atomic Cl adsorbed on Ru(0001) was studied in RPBE//rev-vdW-DF2 (remark: the same calculation in rev-vdW-DF2 missed its lab check), where its adsorption energy ΔE_ads (exothermic negative) equals -3.39 eV and its formation energy ΔEf with respect to gaseous HCl and H2 equals -1.19 eV.
GaEt3 adsorbed on hydroxylated α-Al2O3(0001), with 15.3 bridging OH per nm² (coverage 0.73 per nm², intact) was studied in ωB97M-V//r2SCAN+rVV10 (remark: not checked against measurements), where its adsorbate binding energy Eb (more negative = stronger binding) equals -1.33 eV.
Within r2SCAN+rVV10//rev-vdW-DF2, ScI3(ads) on the mixed Sc–Si termination of ScSi(010) (unit cell edges c < a < b) (remark: the same calculation in rev-vdW-DF2 missed its lab check) is found to have an adsorption energy ΔE_ads (exothermic negative) of -4.43 eV and a formation energy w.r.t. Sc(s) + HI(g) + H2(g) of -8.74 eV.
the NF3/monoclinic ZrO2(-111) adsorption system, bare surface (coverage 0.75 per nm², intact) was studied in rev-vdW-DF2//r2SCAN+rVV10 (remark: not checked against measurements; at best metastable, as a reacted form is lower in r2SCAN+rVV10), where its adsorbate binding energy Eb (more negative = stronger binding) equals -0.33 eV.
AlEt3 adsorbed on a free monolayer of WSe2 (coverage 0.66 per nm², intact) was studied in rev-vdW-DF2//r2SCAN+rVV10 (remark: not checked against measurements; counts from the monomer, though the vapour can be largely dimers), where its adsorbate binding energy Eb (more negative = stronger binding) equals -0.70 eV.
Within rev-vdW-DF2, MoOF4* on Mo(321) (remark: this method missed its lab check; some starts fell apart, so it may be short-lived) is found to have an adsorption energy ΔE_ads (exothermic negative) of -4.41 eV and a formation energy taking Mo(s), HF(g), H2O(g) and H2(g) as the reference states of -5.66 eV.
Within HSE06-D3//r2SCAN+rVV10, Ta(NMe2)5 adsorbed on 4H-SiC(0001), with one OH on each top Si atom (coverage 1.02 per nm², intact) (remark: not checked against measurements; an idealized termination) is found to have an adsorbate binding energy Eb (more negative = stronger binding) of -0.84 eV.
CF2 adsorbed on Ge(100)-(2×1), with one H on each dimer atom (coverage 0.78 per nm², intact) was studied in ωB97M-V//r2SCAN+rVV10 (remark: not checked against measurements; at best metastable, as a reacted form is lower in r2SCAN+rVV10), where its adsorbate binding energy Eb (more negative = stronger binding) equals 0.36 eV.